Simulation summary

HfV2S4 (space group P2/m)
functional: r2SCAN
total magnetic moment per atom: 0.00 Bohr magnetons per atom